First-principles data

With r2SCAN's bands fitted to HSE06's (with spin-orbit coupling), we obtain for Zr₂Ni₂InBi (space group #122) (temperature: 900, bands: hse06, carriers: electrons, doping: 19) an input bandgap (HSE06+SOC) of 0.50 eV.
Calculations on ordered Mg₀.₇₅Hg₀.₂₅As₄ (space group #5) (temperature: 300, bands: hse06, carriers: holes, doping: 19) with r2SCAN's bands fitted to HSE06's (with spin-orbit coupling) yield an input bandgap (HSE06+SOC) of 0.78 eV.
Calculations on CaPb₂SnTe₄ (space group #166) (temperature: 900, bands: hse06, carriers: electrons, doping: 19) with r2SCAN's bands fitted to HSE06's (with spin-orbit coupling) yield an input bandgap (HSE06+SOC) of 0.53 eV.
Calculations on Te₅S (space group #5) (temperature: 300, bands: hse06, carriers: electrons, doping: 19) with r2SCAN's bands fitted to HSE06's (with spin-orbit coupling) yield an input bandgap (HSE06+SOC) of 0.81 eV.
With r2SCAN's bands fitted to HSE06's (with spin-orbit coupling), we obtain for GeSiO4 (space group P2/c) (temperature: 300, bands: hse06, carriers: electrons, doping: 19) an input bandgap (HSE06+SOC) of 5.47 eV.
With r2SCAN's bands fitted to HSE06's (with spin-orbit coupling), we obtain for Mg₄HgCd₂ZnSb₁₆ (space group #23) (temperature: 600, bands: hse06, carriers: holes, doping: 19) an input bandgap (HSE06+SOC) of 0.87 eV.
Calculations on MgSb (space group #61) (temperature: 300, bands: hse06, carriers: electrons, doping: 19) with r2SCAN's bands fitted to HSE06's (with spin-orbit coupling) yield an input bandgap (HSE06+SOC) of 1.25 eV.
Calculations on 3R-copper indium oxide with r2SCAN's bands fitted to HSE06's (with spin-orbit coupling) yield an input bandgap (HSE06+SOC) of 1.70 eV.
Calculations on Ba₂ZnN₂ (space group #139) (temperature: 600, bands: hse06, carriers: holes, doping: 19) with r2SCAN's bands fitted to HSE06's (with spin-orbit coupling) yield an input bandgap (HSE06+SOC) of 1.21 eV.
With r2SCAN's bands fitted to HSE06's (with spin-orbit coupling), we obtain for Li₅BaYCdBi₂Sb₂ (space group #156) (temperature: 600, bands: hse06, carriers: electrons, doping: 19) an input bandgap (HSE06+SOC) of 0.18 eV.
With r2SCAN's bands fitted to HSE06's (with spin-orbit coupling), we obtain for TlAgCd₂Te₄ (space group #31) (temperature: 300, bands: hse06, carriers: electrons, doping: 19) an input bandgap (HSE06+SOC) of 0.50 eV.
Calculations on MoTe2 (space group R-3m) (temperature: 600, bands: hse06, carriers: electrons, doping: 19) with r2SCAN's bands fitted to HSE06's (with spin-orbit coupling) yield an input bandgap (HSE06+SOC) of 1.20 eV.
With r2SCAN's bands fitted to HSE06's (with spin-orbit coupling), we obtain for BeGeSb₂ (space group #122) an input bandgap (HSE06+SOC) of 0.36 eV.
Calculations on Cu₃Au₃Nb₂Te₈ (space group #160) (temperature: 600, bands: hse06, carriers: holes, doping: 19) with r2SCAN's bands fitted to HSE06's (with spin-orbit coupling) yield an input bandgap (HSE06+SOC) of 1.43 eV.
Calculations on Pb₃Te₂Se (space group #164) (temperature: 900, bands: hse06, carriers: electrons, doping: 19) with r2SCAN's bands fitted to HSE06's (with spin-orbit coupling) yield an input bandgap (HSE06+SOC) of 0.18 eV.
Calculations on CdZnSb3As (space group P41) with r2SCAN's bands fitted to HSE06's (with spin-orbit coupling) yield an input bandgap (HSE06+SOC) of 0.68 eV.